First-principles data

[TM] Co3RuNi2Ga6 (space group I4mm) (remark: doubtful: it includes the strain energy of another functional's geometry): E_mix (ref. Co2NiGa3 and Ru2NiGa3, both P4/mmm) = -3.006 meV per atom